Within HSE06 on r2SCAN geometries, a Ga atom (neighbours O at 1.82 and 1.83 Å; H at 1.72 Å; nearest metal In at 3.02 Å; 1.72 Å from the defect) with the most spin in its sphere at an O vacancy holding one H (charge 0; as H on metal; the missing O was bonded to 3 In; nearest metals Ga at 2.0 Å, In at 2.3 Å, In at 2.3 Å, In at 2.6 Å and In at 3.7 Å) in a-InGaZnO (In:Ga:Zn = 4:1:1) (remark: a learned potential made the glass; the structure isn't a minimum in HSE06; it may ionize in a larger cell; this form is never the stable one in HSE06) is found to have a s-projected atomic spin population (PAW sphere) of 0.108 electrons, a n_p↑ − n_p↓ within the atomic PAW sphere of 0.113 electrons and a l = 2 spin population in the atom's PAW augmentation sphere of 0.007 electrons. An O atom (in C12H28HfO4; bonded to C and Hf, and to Si of the surface) of reacted Hf(OiPr)4 (split into C9H21HfO3 (on O) and C3H7O (on Si)) on amorphous SiO2 with 4.1 Si-CH3 groups/nm² (coverage 0.34 per nm²) was studied in r2SCAN on r2SCAN+rVV10 geometries (remark: one small patch, and a learned potential made the glass; other products may be lower), where its ground-state QTAIM charge of O equals -1.39 e, its Bader charge of O with the core hole (hole charge included) equals -0.80 e and its number of electrons gained by the adsorbate on core-hole formation from Bader analysis, which overestimates the charge transfer equals 0.16. Within r²SCAN, an O atom (bonded to 3 Ga; 3.81 Å from the defect) at interstitial H (charge -1; as a hydroxyl; nearest metals Ga at 2.4 Å, Zn at 2.5 Å, Zn at 3.1 Å, Ga at 3.1 Å and Zn at 3.2 Å) in amorphous Ga-Zn oxide (Ga:Zn = 2:1) (remark: not checked against measurements; a learned potential made the glass; it may ionize in a larger cell; metals trap two of the electrons; without the cell's charged background, about 0.2 eV higher per unit of positive charge; with the core hole its sign may differ) is found to have a ΔE_B(O 1s, initial state) with respect to the pristine-film O average of -0.07 eV and an O 1s binding energy shift in the initial-state approximation, relative to the same atom without the defect of -0.49 eV. zb-GaN:Mg,Ge with Mg on 4.17% and Ge on 4.17% of cation sites (stress-free, one quasi-random Ga44Mg2Ge2N48 cell) was studied in HSE06 on r2SCAN+rVV10 geometries (remark: not checked against measurements), where its VBM relative to wurtzite, aligned at the anions equals 0.21 eV and its CBM relative to wurtzite CBM (aligned at the anions) equals -0.20 eV. An In atom (bonded to 5 O; 3.48 Å from the defect) at interstitial H (charge -1; as a hydroxyl; nearest metals Ga at 2.6 Å, Ga at 2.7 Å, In at 2.9 Å, Ga at 3.0 Å and Ga at 3.4 Å) in InGaZnO4 in the amorphous phase was studied in HSE06 on r2SCAN geometries (remark: such values missed their lab check, which had only other elements; a learned potential made the glass; metals trap two of the electrons, and in HSE06 such forms are almost never as stable as charge +1; includes a lasting rearrangement of the glass), where its ¹¹⁵In quadrupolar coupling constant C_Q equals -154 MHz. Within PBEsol ΔSCF on r2SCAN+rVV10 geometries, an Al atom (in C4H10AlO; bonded to O and C, and to 2 O of the surface) of the adsorbed product of the step O-H* + AlMe2(OiPr) → O-AlMe(OiPr)* + CH4 on hydroxylated anatase TiO2 (001) facet with 4.7 singly coordinated OH groups per nm² (coverage 0.78 per nm²) (remark: its lab check passed, but had no case like this; the real surface's full reconstruction is left out; its calibration, in a metal, may not carry over; the product may have lower forms) is found to have an E_B(Al 2p3/2) (adsorbate-free surface E_vac = 0, calibrated to one experimental line) of 78.62 eV. a single Cr adatom at a B step (with a triangular microfacet) of Ir(111) was studied in transition-state theory on r2SCAN+rVV10 (remark: this method missed its lab check on barriers; the search for paths was incomplete; a saddle lies slightly off the traced path), where its step-edge diffusion hop rate per path along the lower side of the step at 25 °C equals 250000 s⁻¹, its step-edge diffusion hop rate per path along the lower side of the step at 100 °C equals 5.9e+06 s⁻¹, its step-edge diffusion hop rate per path along the lower side of the step at 250 °C equals 2.2e+08 s⁻¹ and its step-edge diffusion hop rate per path along the lower side of the step at 400 °C equals 1.6e+09 s⁻¹. Within rev-vdW-DF2, SiHCl3* → SiCl3* + H* on the Si-terminated CoSi2(111) surface with 3.6 CO/nm² preadsorbed (1.12 nm² cell) is found to have a TS Si···H distance (bond cleavage) of 1.70 angstrom, an imaginary frequency of the transition state (magnitude, rigid slab) of 556 1/cm, a q_Bader(ads) at the TS of -0.26 e and a ZPE correction to E_a,fwd of -0.09 eV. An O atom (bonded to 3 Hf at 1.96 to 2.24 Å; 1.9 Å from the defect's centre; 3.8 Å into the amorphous HfO2 from the interface) at an O vacancy (charge +2; 4.2 Å into the amorphous HfO2 from the interface) in a stack of amorphous HfO2 on monolayer WSe2 was studied in PBEsol ΔSCF on HSE06+D3(BJ) geometries (remark: atoms' shifts narrowly missed their lab check; one small model of the interface; atoms move off their sites), where its ΔBE (O 1s, same atom, with defect minus without) equals 0.80 eV, its O 1s chemical shift due to initial-state effects, relative to the same atom in the defect-free system equals 0.76 eV and its O 1s ΔBE, final-state part (with defect minus without, same atom) equals 0.04 eV. HCHO* → HCO* + H* on Ru(0001) precovered with 11.8 O/nm² (1.02 nm² cell) was studied in r2SCAN+rVV10//rev-vdW-DF2 (remark: the same calculation in rev-vdW-DF2 missed its lab check on clean surfaces' barriers; the barrier may be too high, as the path starts above the reactants' lowest state; any barrier to entering the layer is left out), where its transition-state level on the energy profile, with the gas-phase reactant as zero equals -0.15 eV. Within HSE, a Cd dopant on a Ga site neighboring an In dopant on a Ga site in wurtzite GaN (space group P6_3mc) (charge +1, spin 1, about C1 symmetry, nucleus: Ga with 4 N at 1.93 to 1.95 Å, 5.19 Å from the atom with the most spin) is found to have an e²qQ/h for ⁶⁹Ga of 12.7 MHz, a η_EFG of 0.41, a net unpaired spin inside the atomic Voronoi polyhedron of -0.003 electrons, a s-projected spin magnetization within the atom's PAW sphere of -0.005 electrons, a N_p↑ − N_p↓ in the atom's PAW sphere of -0.006 electrons and a d contribution to the site's PAW-sphere spin magnetisation of 0.009 electrons. A Sn dopant on a Hf site neighboring a Sr dopant on a Hf site in monoclinic HfO2 (space group P2_1/c) (charge -1, spin 1/2, about C1 symmetry, nucleus: Sr with 7 O at 2.27 to 2.52 Å, part of the defect, 4.45 Å from the atom with the most spin) was studied in HSE (remark: this charge is never the stable one; the sign means little, as η is near 1), where its ⁸⁷Sr QCC (eQV_zz/h) equals 80.0 MHz and its η_EFG equals 0.96. CHCHCCH(O)CH2CHCC adsorbed on Rh(100) was studied in optB88-vdW//rev-vdW-DF2 (remark: the same calculation in rev-vdW-DF2 missed its lab check), where its E_form (ref. CH4(g), H2O(g), H2(g)) equals 7.82 eV. An Y dopant on a La site neighboring a Zr dopant on a La site in hexagonal La2O3 (space group P-3m1) (charge 0, spin 1/2, about Cs symmetry, nucleus: Zr with 5 O at 2.06 to 2.13 Å, part of the defect and with the most spin) was studied in DD-PBE0 on HSE06 geometries (remark: this charge is never the stable one), where its net unpaired spin inside the atomic Voronoi polyhedron equals 0.175 electrons. Within LAK ΔSCF on r2SCAN geometries, a Ga atom (neighbours O at 1.88, 1.91, 1.98 and 2.06 Å; H at 1.70 Å; nearest metal Ga at 3.25 Å; 1.7 Å from the defect) at interstitial H (charge -1; as H on metal; nearest metals Ga at 1.7 Å, In at 2.2 Å, Ga at 2.8 Å, Zn at 2.9 Å and In at 3.0 Å) in amorphous In-Ga-Zn oxide (In:Ga:Zn = 2:3:1) (remark: not checked against measurements; a learned potential made the glass; usually not the lowest form at this charge; includes a lasting rearrangement of the glass; without the cell's charged background, about 0.2 eV higher per unit of positive charge) is found to have a gallium 2p core-level binding energy minus its mean value in the film without defects of -0.17 eV. Within r2SCAN+rVV10, an unsupported (100) nanosheet comprising 6 cationic layers of orthorhombic Pca21-Hf0.5Zr0.5O2 (polar axis c, Hf and Zr in alternate planes, 1×2 cell, bare, doped with 1 Ti for Hf per 51 Å² cell, dopants in the outermost cation layer at the face with the lower vacuum level before doping) (remark: not checked against measurements) is found to have a mean doping-induced bond-vector change in cation layer 1 from the face with the higher pre-doping vacuum level of 0.01 angstrom, a mean doping-induced bond-vector change in cation layer 2 from the face with the higher pre-doping vacuum level of 0.01 angstrom, a mean doping-induced bond-vector change in cation layer 3 from the face with the higher pre-doping vacuum level of 0.02 angstrom, a mean doping-induced bond-vector change in cation layer 4 from the face with the higher pre-doping vacuum level of 0.09 angstrom, a mean doping-induced bond-vector change in cation layer 5 from the face with the higher pre-doping vacuum level of 0.24 angstrom and a mean doping-induced bond-vector change in cation layer 6 from the face with the higher pre-doping vacuum level of 0.52 angstrom. Within r²SCAN, a freestanding 1.91-nm-thick (10-10)-oriented thin film of Re (space group P6_3/mmc) (16 atomic layers, both faces Re-terminated and cut 0.80 Å above the next layer) (remark: this method missed its lab check on elements' work functions) is found to have a work function of 4.71 eV. A Si dopant on an Al site neighboring a Zn dopant on an Al site in w-AlN (charge +1, spin 1/2, about C1 symmetry, nucleus: Al with 4 N at 1.87 to 1.91 Å, 1.91 Å from the atom with the most spin) was studied in PBEsol on HSE06 geometries, where its ²⁷Al nuclear quadrupole coupling constant (NQCC) equals 4.41 MHz and its net unpaired spin inside the atomic Voronoi polyhedron equals 0.000 electrons. A F dopant on an O site neighboring an O monovacancy in sapphire (Al2O3) (net spin 0 μB at charge -1 and 1 μB at charge -2) was studied in HISS (remark: the same atoms are lower as another defect; such values missed their lab check), where its Franck–Condon energy E_FC in final charge state -1, from the ground-state geometry of initial charge state -2 equals 1.55 eV, its Huang–Rhys factor in charge state -1, starting from the geometry of charge state -2 equals 26, its effective phonon energy at charge -1, -1/-2 configuration coordinate equals 51 meV, its Franck–Condon energy E_FC in final charge state -2, from the ground-state geometry of initial charge state -1 equals 1.49 eV, its Huang–Rhys factor in charge state -2, starting from the geometry of charge state -1 equals 25 and its effective phonon energy at charge -2, -1/-2 configuration coordinate equals 51 meV. The band of the Mo-C stretch of CH3 bonded to Mo and Si (mixed with the skeletal bend at Si bonded to three C and three Mo; one mode per cell) at the reacting site before the step F* + SiMe3* → SiMe3F (earlier: SiMe3F dissociates at its bond to F) on bare Mo(110) (1.1 nm² cell) was studied in GGA-PBEsol (remark: such values missed their lab check in r2SCAN+rVV10), where its harmonic frequency equals 332 1/cm. An O atom (of a hydroxyl; neighbours Ga at 1.97 Å (which has 5 O), Ga at 2.10 Å (5 O), Ga at 2.23 Å (5 O); H at 0.964 Å; 0.96 Å from the defect) at interstitial H (charge -1; as a hydroxyl; nearest metals Ga at 2.6 Å, Ga at 2.6 Å, Ga at 2.7 Å, Ga at 2.8 Å and Ga at 3.0 Å) in amorphous InGaO_x (In/Ga = 1/5) was studied in HSE06 on r2SCAN geometries (remark: such values missed their lab check; a learned potential made the glass; metals trap two of the electrons, and in HSE06 such forms are almost never as stable as charge +1; includes a lasting rearrangement of the glass), where its C_Q(¹⁷O) equals -7.07 MHz and its quadrupolar asymmetry equals 0.53. aqueous-phase OH⁻ attack cleaving the Ge–N linkage of the GeF3-NHGe(OH)3 cluster representing an oxidized germanium nitride surface (3 further explicit waters, etchant at 1 mol/L, associative path) was studied in PBE0-D3(BJ)/SMD//B3LYP-D4 (remark: this method missed its lab check; in ωB97M-V/SMD it lies below a neighboring minimum, so is no barrier from that side), where its ΔG(separated reactants → TS2) at 25 °C with 2 H transfers in TS2 equals -46.6 kJ/mol and its Gibbs free energy of TS3 (Ge-O bond formation) relative to the separated reactants at 25 °C equals -71.2 kJ/mol. Tc on Zn's site in wurtzite ZnO (space group P63mc) (charge +2, spin 1/2, about Cs symmetry, nucleus: O with 3 Zn at 2.02 Å and 1 Tc at 2.09 Å, 2.09 Å from the atom with the most spin) was studied in r2SCAN on HSE06 geometries (remark: the ground state is unsure), where its C_Q(¹⁷O) equals -1.88 MHz and its net unpaired spin inside the atomic Voronoi polyhedron equals 0.033 electrons. a Pca2_1 Hf0.5Zr0.5O2(001) ferroelectric capacitor with RuAl(110) top and bottom electrodes in short circuit (8 cation planes thick, ordered alloy, CsCl-type RuAl strained to fit the film, abrupt single-domain model, polarization counted from cubic fluorite, with 1/2 H added for each outermost cation at its top interface, polarized toward the top interface, at the interface that the polarization points toward) was studied in r2SCAN+rVV10 (remark: not checked against measurements), where its surface density of contacts between the film's Hf and the electrode's Al equals 6.3 per nm², its shortest distance from a film hafnium atom to an electrode aluminum atom equals 2.94 angstrom and its average Hf(film)–Al(electrode) contact distance equals 3.12 angstrom. a freestanding (10-10)-oriented α-Ga2O3 (corundum structure, R-3c) film 10 cation layers thick (indexed on a 5.0 × 5.0 × 13.4 Å cell, with 3 H2O taken up on each face per 67 Å² cell) was studied in LDA on r2SCAN+rVV10 geometries (remark: not checked against measurements), where its energy relative to the bulk β (C2/m) phase and free H2O at 0 K equals 74.1 meV per cation and its parent-phase energy relative to β (C2/m) equals -6.1 meV per cation. the clean TiC(100) surface with an adsorbed Sn_5 cluster (lowest form found, unreacted with the surface) was studied in GGA-PBEsol (remark: the same calculation in r2SCAN+rVV10 missed its lab check; a larger cell may hold a lower, longer shape), where its energy released per atom when isolated adatoms aggregate into the cluster (positive if exothermic) equals 0.94 eV, its energy required to detach a single atom from the cluster onto the bare surface as an isolated adatom equals 0.84 eV and its dissociation energy into adsorbed 3-atom and 2-atom clusters equals 0.98 eV. wurtzite-structure MgO with 6 of its Mg atoms replaced by Be, 16 formula units per cell (one quasi-random cell, stress-free) was studied in r2SCAN+rVV10 (remark: not checked against measurements; the rock-salt cell is probably only metastable; the rock-salt cell is far from its ideal form; the wurtzite cell's phonons weren't tested), where its ΔE relative to the rocksalt (B1) structure equals -56.9 meV per formula unit. Within r²SCAN, an N dangling bond (backed by two Si) with added H near the interface of Si3N4 on the polar faces of GaN (3.4 Å into the amorphous Si3N4 from interface 2, the N face, (000-1), of GaN against Si3N4) (remark: one site in one model; a lower structure may be missing; not checked against measurements) is found to have a H passivation (binding) energy vs. interstitial H at 1.8 Å depth in amorphous Si3N4, E_F − E_V = E_g/2 in GaN, positive if bound of 0.22 eV and a binding energy of H relative to an interstitial H 1.8 Å into the amorphous Si3N4, E_F at the conduction-band minimum of GaN (positive = bound) of 0.32 eV. Within r2SCAN on HSE06 geometries, substitutional Re in diamond (C) (charge +1, spin 1, about Td symmetry) is found to have a net spin magnetization summed over all C sites of 0.58 electrons and a net spin magnetization summed over all Re sites of 1.42 electrons. Within PBE0-D3(BJ) on r2SCAN+rVV10 geometries, the reaction Ge-Se + NH3 → Ge-NH2 + H-Se of one molecule with one Ge-Se bond in GeSe glass (mean over 3 typical bonds) (remark: barely checked against measurements; a learned potential made the glass; probably about 0.2 eV too low, to judge by coupled cluster on molecules; many such bonds gave no path; at some sites the attacked bond doesn't fully break; a higher saddle may lie on the way; at some sites a higher saddle may lie on the way) is found to have a reaction barrier measured from the free molecule and the empty glass of 1.69 eV. Within RPBE, Ru substituting for Si at the (101) twin boundary in MnP-type NiSi (0.99 solute atoms per nm²) (remark: not checked against measurements; a lower structure may exist) is found to have a segregation energy relative to the equivalent site in bulk NiSi (negative if bound), most stable site of -1.18 eV. Within r2SCAN-D4//ωB97X-D3(BJ), the gas-phase dissociation Te(NEtMe)2 → Te(NEtMe) + NEtMe (remark: not checked against measurements) is found to have a 0 K bond dissociation energy of 1.44 eV.